According to r2SCAN+U, monoclinic Bi₂ScCrO₆ (space group P2₁/c, no. 14) has a magnetic moment of 0.0 μ_B/atom.
According to r²SCAN, YPtSi3 (space group I4mm) has a ρ × λ (worst axis) of 24.6 ×10⁻¹⁶ Ω m².
At the r²SCAN level, SnReF6 (space group Fm-3m) shows a magnetic moment of 0.0 μ_B/atom.
At the r²SCAN level, tetragonal ZrPd₉Bi₂ (space group P4/mmm, no. 123) shows a magnitude of e²qQ/h at the Bi site of 62.1 MHz and a highest Bi NQR frequency of 10.4 MHz.